Computed values

| compound | space group | system | functional | remark | result |
|---|---|---|---|---|---|
| Fe₂Pt₃Ni₃ | Pmm2 | - | r2SCAN meta-GGA | - | mean density of states in a window of roughly ±0.4 eV centred on EF 0.588 states/eV per atom; spin polarisation in the vicinity of the Fermi level -51.23 %; highest spin moment of any atom 3.395 Bohr magnetons |
| Al₅P₄As | R3m | - | SevenNet-l3i5 (machine-learned potential) | without LO-TO splitting | maximum zone-center phonon frequency (no LO-TO splitting) 427 cm⁻¹ |
| Ga2SeS | R3m | neutral S vacancy, 52-atom cell, from the pure elements | MACE-MPA-0+D3(BJ) (machine-learned potential) | - | E_f 2.9 eV |
| InGa₂Al₂As₅ | Cm | - | DFT (PBE) | - | average electron effective mass 0.04 m_e |
| Ru₁₁Pt | Pmm2 | - | MACE-MPA-0 (machine-learned potential) | - | Voigt–Reuss–Hill shear modulus 199.0 GPa; aggregate Young's modulus Y (VRH) 501.0 GPa; Poisson's ratio (Voigt–Reuss–Hill average) 0.259 |
| Hg₂SeTe | R3m | (112̄0)-oriented surface, 6.7 Å film | HSEsol | - | computed smallest valence-to-conduction band gap at the same k-point 1.327 eV |
| InN | - | (101̄0)-cut slab, about 12 Å thick, with Al for the outermost In | DFT (PBEsol) | - | average nearest-neighbor distance 2.020 Å; thickness d from the bottommost to the topmost atom 9.525 Å; shortest interatomic distance between a substituted site and the remainder of the film 1.786 Å |
| ZnIn₃Se₃S | Pm3̄m | - | r2SCAN meta-GGA | - | ΔHf -0.5 eV atom⁻¹ |
| Al₂PSb | R3m | (112̄0)-oriented surface, 4.1 Å film | r2SCAN meta-GGA | - | surface energy 0.6 J/m² |
| NbMo | Cmmm | neutral Mo vacancy, under -1.5% of biaxial strain in the (100) plane, 32-atom cell, Nb-rich | DFT (PBEsol) | - | E_f 3.5 eV |
| CaCo₂As₂ | I4/mmm | (101)-oriented surface, 11.0 Å film | CHGNet 0.3.0 (machine-learned potential) | - | surface energy 0.8 J/m² |
| CdSiCTe | R3m | - | PET-OMat-S (machine-learned potential) | - | Voigt–Reuss–Hill shear modulus 16.55 GPa; aggregate Young's modulus Y (VRH) 44.16 GPa; C11 86.93 GPa; C12 49.42 GPa; C13 13.41 GPa; C33 80.43 GPa |
| TaSe₂ | P6₃/mmc | - | r²SCAN+rVV10 | - | mean density of states in a window of roughly ±0.2 eV centred on EF 0.772 states/eV per atom |
| CoAg | R3̄m | Co_{Ag}×, 32-atom cell, Co-rich | r2SCAN meta-GGA | doubtful: it includes the strain energy of another functional's geometry | E_f 0.6 eV |
| Al2GaPAs2 | Imm2 | - | DFT (PBEsol) | - | enthalpy of mixing ΔH_mix from the Imm2 end members Ga₃PAs₂ and Al₃PAs₂ 6.976 meV atom⁻¹ |
| Ni₂Cu₃ | C2/m | - | DFT-LDA | doubtful | mean density of states in a window of roughly ±0.2 eV centred on EF 0.711 states/eV per atom |